Computed values

Compound  Space group  Case  Functional  Remark  Result
In-Zn-O in the amorphous phase (In:Zn at. ratio 1:3)  -  Zn atom (bonded to 5 O; 3.82 Å from the defect) at an O vacancy holding one H (charge -1; as H on metal; the missing O was bonded to 1 In and 3 Zn; nearest metals Zn at 1.9 Å, Zn at 2.0 Å, Zn at 2.1 Å, In at 2.2 Å and Zn at 3.1 Å)  r2SCAN  not checked against measurements; a learned potential made the glass; it may ionize in a larger cell; metals trap two of the electrons, and in HSE06 such forms are almost never as stable as charge +1; without the cell's charged background, about 0.2 eV higher per unit of positive charge; with the core hole its sign may differ  initial-state Zn 1s binding-energy shift (relative to its element's mean in the defect-free film) -0.17 eV; initial-state Zn 1s binding-energy shift (relative to the same atom without the defect) 0.05 eV
aminated m-HfO<sub>2</sub>(001) (bridging NH<sub>2</sub>: 3.8 nm⁻², bridging OH: 3.8 nm⁻²)  -  band of the scissor of NH2 bonded to two Hf (one mode per cell) at the reacting site before the step N-H* + SiMe3(NMe2) → N-SiMe3* + HNMe2, 1.1 nm² cell  r²SCAN+rVV10  not checked against measurements  infrared intensity (per cell, field normal to the surface) 24 km/mol
metallic rhodium  Fm-3m  [001] step on the (110) surface, unreconstructed, one layer high, from the vicinal (320) surface with terraces 6.7 Å wide  PBEsol  rough, as it depends on the slab's thickness; such dipoles came out smaller than the few measured ones  step dipole moment per period (positive if it lowers the work function) 0.019 D
titanium disilicide  Cmcm  Mg<sub>Ti</sub> defect, rich limits set by the pure elements or spontaneous vacancies, ignoring other compounds  RPBE on r²SCAN geometries  not checked against measurements  solution energy (Ti-rich, Mg from bulk Mg) 2.58 eV; solution energy (Si-rich, Mg from bulk Mg) 1.20 eV
amorphous 1:4:1 indium-gallium-zinc oxide  -  O atom (bonded to 1 In and 2 Ga; 3.98 Å from the defect) at interstitial H (charge -1; as a hydroxyl; nearest metals Ga at 2.4 Å, Ga at 2.7 Å, In at 2.8 Å, In at 3.0 Å and Ga at 3.1 Å)  HSE06 on r²SCAN geometries  such values missed their lab check; a learned potential made the glass; metals trap two of the electrons, and in HSE06 such forms are almost never as stable as charge +1  quadrupole coupling C_Q of ¹⁷O 4.01 MHz
amorphous InGaZnO4  -  Ga atom (bonded to 5 O; to 4 O without the defect; 2.59 Å from the defect) at an O vacancy with one H 2.6 Å away (charge -1; as H on metal; the missing O was bonded to 1 In, 1 Ga and 1 Zn; the metals nearest to the vacant site are In at 1.5 Å, Ga at 1.6 Å, Ga at 2.6 Å, Ga at 3.5 Å and Ga at 3.6 Å)  r2SCAN  such values missed their lab check; a learned potential made the glass; the structure isn't a minimum in HSE06; metals trap two of the electrons, and in HSE06 such forms are almost never as stable as charge +1  quadrupole coupling C_Q of ⁷¹Ga 30.2 MHz; field-gradient asymmetry η 0.62
initially bare Ag(111), after adsorbing 4.6 N per nm²  -  reaction 1/2 N2(g) → N(surface), 0.86 nm² cell  r²SCAN+rVV10  this method missed its lab check; a rebuilt layer, which a real surface needn't reach  mean reaction energy (from zero up to this coverage) 2.60 eV; mean reaction energy (from 3.5 per nm² up to this coverage) 2.39 eV
4H-SiC  P63mc  interstitial Ru, net spin 1 μB at charge +1 and 0 μB at charge 0, in a metastable form at charge 0  r2SCAN  one charge is never the lowest (negative U); a lower electronic state was found; such energies were too low in their lab check  vertical photoionization energy (electron release from charge 0) 1.21 eV; vertical emission energy if radiative (hole capture at charge 0) 1.40 eV; vertical photoionization energy (hole release from charge +1) 2.60 eV
near-interfacial V_O defect with one H atom added, a-Al<sub>2</sub>O<sub>3</sub> on a-SiO<sub>2</sub>  -  0.5 Å into the amorphous SiO2 from interface 1  HSE06  one site in one model; a metastable level; the defect moves or rebonds away from this site; includes a wider rearrangement of the stack; an unsure charge correction; this method missed its lab check  transition level above valence band of amorphous Al2O3 (+1/0) 4.76 eV
single W adatom on Ru(0001) with 0.25 ML Ir substituted into the top layer  -  -  r²SCAN+rVV10  not checked against measurements; the added element's arrangement is assumed  hopping diffusion barrier in the easiest direction 0.742 eV
an extra Ti atom in amorphous HfSiO4  -  charge +1, Fermi level at mid-gap, mean over cells' lowest sites  PBEsol on r²SCAN geometries  not checked against measurements; a learned potential made the glass; charge or spin leaves the guest in some cells  solution energy (against bulk Ti) 0.16 eV; solution energy (against a free Ti atom) -5.67 eV
Ti(C<sub>6</sub>H<sub>6</sub>)<sub>2</sub>(a) → Ti(C<sub>6</sub>H<sub>6</sub>)(a) + C<sub>6</sub>H<sub>6</sub>(a), Ti<sub>5</sub>Si<sub>3</sub>(0001), Si/Ti termination  -  -  harmonic transition-state theory on r²SCAN+rVV10//rev-vdW-DF2  the same calculation in rev-vdW-DF2 missed its lab check on barriers; run without spin, with rev-vdW-DF2's change with spin added  log10 of the forward rate constant in s⁻¹ (200 °C) 5.9; log10 of the forward rate constant in s⁻¹ (300 °C) 7.2; log10 of the forward rate constant in s⁻¹ (400 °C) 8.1; log10 of the reaction probability per collision from the gas (300 °C) 0.0
trinickel silicide  Pm-3m  substitutional vanadium on the Ni site, rich limits set by the pure elements or spontaneous vacancies, ignoring other compounds  PBEsol on r²SCAN geometries  not checked against measurements  solution energy (Ni-rich, V from bulk V) 0.68 eV; solution energy (Si-rich, V from bulk V) -0.02 eV
H<sub>2</sub>* → 2 H* on Al/Rh-terminated RhAl(110) at 3.0 N(CH<sub>3</sub>)<sub>2</sub> nm⁻² precoverage  -  1.01 nm² cell  r²SCAN+rVV10//rev-vdW-DF2  the same calculation in rev-vdW-DF2 missed its lab check on clean surfaces' barriers; it may split as it lands; the top lies below the separated reactants or products  activation barrier from the adsorbed reactant -0.01 eV
interstitial hydrogen close to the interface of a-Al<sub>2</sub>O<sub>3</sub> on 1L MoS<sub>2</sub>  -  6.5 Å into the amorphous Al2O3 from interface 1, bonded to 1 O at charge +1, bonded to 2 Al at charge -1, Fermi level at the VBM of monolayer MoS2, against H2 molecules  HISS  one site in one model; not checked against measurements  formation energy (charge +1) -2.08 eV
gallium(III) nitride  P6<sub>3</sub>mc  N vacancy at the perfect basal screw dislocation, Burgers vector 1/3⟨11-20⟩, line along ⟨11-20⟩, core structure: shuffle set, in the middle of a six-membered ring, one defect per 12.7 Å of line  HSE06 on r²SCAN geometries  the same calculation in r2SCAN missed its lab check in Si; the core shifts or is rebuilt, so it depends on the defects' spacing  binding energy to the dislocation (positive if they attract, Fermi level 0.16 eV above the valence band) 2.19 eV; binding energy to the dislocation (positive if they attract, Fermi level 2.98 eV above the valence band) 2.72 eV